Calculated properties

| Formula | Case | Functional | Remark | ¹¹⁵In quadrupolar coupling constant C_Q [MHz] |
|---|---|---|---|---|
| amorphous InGaZnO4 of low density (5.53 g/cm³) | In atom (bonded to 4 O and 1 H; to 6 O without the defect; 1.82 Å from the defect) at an O vacancy holding one H (charge +1; as H on metal; the missing O was bonded to 3 In and 1 Zn; nearest metals In at 1.8 Å, In at 2.5 Å, In at 2.8 Å, In at 2.9 Å and Zn at 3.0 Å) | HSE06 on r2SCAN geometries | such values missed their lab check, which had only other elements; a learned potential made the glass | 218 |